Crystal & Symmetry & System & Method & Remark & Result \\
\hline
AlCuPt & Ama2, #40 & - & DFT-HSE06 & - & density of states within about 0.2 eV of the Fermi level 0.273 states/eV per atom \\
ZrYF6 & Fm-3m, #225 & +1.5% uniaxial strain along [110] & DFT-PBEsol & - & density of states within about 0.2 eV of the Fermi level 0.840 states/eV per atom; energy relative to the unstrained cell 0.030 meV/atom; uniaxial stress, positive in tension 0.057 GPa \\
Si2Ge3C & Imm2, #44 & +1% biaxial strain in the (001) plane & GFN1-xTB (tight binding) & - & density of states within about 0.2 eV of the Fermi level 0.027 states/eV per atom; energy relative to the unstrained cell 1.555 meV/atom; mean in-plane stress, positive in tension 1.294 GPa \\
IrMo3Zr2 & R-3m, #166 & +4.5% shear strain between [11-20] and [1-100] & DFT-PBEsol & - & density of states within about 0.2 eV of the Fermi level 0.765 states/eV per atom; energy relative to the unstrained cell 7.602 meV/atom; shear stress 3.050 GPa \\
Sc4PAs3 & Cmmm, #65 & -1.5% uniaxial strain along [010] & AM05 & - & density of states within about 0.2 eV of the Fermi level 0.138 states/eV per atom \\
Al2Cu2NiRhNb2 & P-4m2, #115 & - & SG4 & - & density of states within about 0.2 eV of the Fermi level 0.419 states/eV per atom \\
Ni4W & R-3m, #166 & - & r²SCAN+SOC & doubtful & density of states within about 0.2 eV of the Fermi level 1.228 states/eV per atom \\
GePb9 & R3m & - & DFT (LDA) & doubtful & density of states within about 0.2 eV of the Fermi level 0.308 states/eV per atom \\